At the DFT-PBEsol level, Mg36TcIr17 (space group P4/mmm, No. 123) shows an enthalpy of formation of -0.22 eV atom⁻¹.